Calculations on F on C's site next to a vacancy of Si in 4H-SiC (P63mc) (4H polytype, charge +2, spin 3/2, on the hexagonal site of Si and the quasi-cubic site of C, about Cs symmetry, nucleus: C with 4 Si at 1.87 to 1.90 Å, 2.91 Å from the atom with the most spin, mean of 2 alike) with PBEsol on HSE06 geometries (remark: a state with opposed spins is lower; not HSE06's ground state) yield an isotropic ¹³C hyperfine coupling constant of 5.65 MHz, an anisotropic ¹³C HFC A_aniso (A∥ = A_iso + 2A_aniso) of 1.86 MHz and an integrated spin magnetization in the atom's Voronoi volume of 0.053 electrons.

With DD-PBE0 on HSE06 geometries, we obtain for N on C's site next to interstitial H in C (Fd-3m) (charge +1, spin 1/2, about C3v symmetry, nucleus: C with 1 H at 1.20 Å and 3 C at 1.48 Å, with the most spin) an isotropic ¹³C hyperfine coupling constant of 70.7 MHz, an anisotropic ¹³C HFC A_aniso (A∥ = A_iso + 2A_aniso) of 63.8 MHz and an integrated spin magnetization in the atom's Voronoi volume of 0.404 electrons.

With PBEsol on HSE06 geometries, we obtain for a C-for-O substitution in low quartz (silica) (charge +1, spin 1/2, about C1 symmetry, nucleus: C with 1 O at 1.38 Å and 2 Si at 1.84 to 1.85 Å, part of the defect and with the most spin) (remark: this charge is never the stable one) an isotropic ¹³C hyperfine coupling constant of 79.5 MHz, an anisotropic ¹³C HFC A_aniso (A∥ = A_iso + 2A_aniso) of 62.1 MHz and an integrated spin magnetization in the atom's Voronoi volume of 0.671 electrons.